First-principles data

With r²SCAN, we obtain for LaWO4F (No. 12) a binding energy per atom relative to free atoms (SOC included) of 6.52 eV atom⁻¹.
Calculations on K2NaIrH6 (No. 225) with r²SCAN yield a binding energy per atom relative to free atoms (SOC included) of 2.78 eV atom⁻¹.
With r²SCAN, we obtain for KHfF5 (Immm) a binding energy per atom relative to free atoms (SOC included) of 5.40 eV atom⁻¹.
Calculations on PtC10N2H10Cl4 (No. 12) with r2SCAN+rVV10 yield a binding energy per atom relative to free atoms (SOC included) of 4.70 eV atom⁻¹.
With r²SCAN, we obtain for YTiTaO6 (No. 163) a binding energy per atom relative to free atoms (SOC included) of 7.15 eV atom⁻¹.
With r2SCAN+rVV10, we obtain for C12H10N2PtS2 (C2/c) a binding energy per atom relative to free atoms (SOC included) of 5.08 eV atom⁻¹.
With r²SCAN, we obtain for K3Ir(CN)6 (No. 60) a binding energy per atom relative to free atoms (SOC included) of 5.52 eV atom⁻¹.
With r²SCAN, we obtain for Li4HfTiO6 (No. 5) a binding energy per atom relative to free atoms (SOC included) of 5.75 eV atom⁻¹.
With r²SCAN, we obtain for KHf(CO3)(PO4) (P21) a binding energy per atom relative to free atoms (SOC included) of 5.98 eV atom⁻¹.
Calculations on Li5TaO5 (No. 15) with r²SCAN yield a binding energy per atom relative to free atoms (SOC included) of 5.18 eV atom⁻¹.
Calculations on Ca2Hf3S8 (C2/m) with r²SCAN yield a binding energy per atom relative to free atoms (SOC included) of 5.50 eV atom⁻¹.
With r2SCAN+rVV10, we obtain for RbKPtP2 (No. 63) a binding energy per atom relative to free atoms (SOC included) of 3.49 eV atom⁻¹.
Calculations on K5TaO5 (No. 15) with r²SCAN yield a binding energy per atom relative to free atoms (SOC included) of 4.49 eV atom⁻¹.
Measurements on HfO2 (phase not stated) find a cohesive energy of 7.98 eV per atom (atomization enthalpy at 298 K, from measured heats, thermochemical cycle). Calculations on HfO2 (No. 60) with r²SCAN yield a binding energy per atom relative to free atoms (SOC included) of 7.66 eV atom⁻¹.
With r²SCAN, we obtain for CaCoHf2N4 (No. 63) a binding energy per atom relative to free atoms (SOC included) of 6.15 eV atom⁻¹.
With r²SCAN, we obtain for Li2ZnW2O8 (No. 2) a binding energy per atom relative to free atoms (SOC included) of 5.56 eV atom⁻¹.